Calculated properties

1. ZrTaAl4 (space group #74): LDA computed band-gap energy 0.00 eV
2. AlCu (space group #166), uniaxial [0001] strain of +0.5%: GGA-PBE computed band-gap energy 0.00 eV [expt.: unstrained AlCu (C2/m): band gap 0 eV (metallic, no gap)]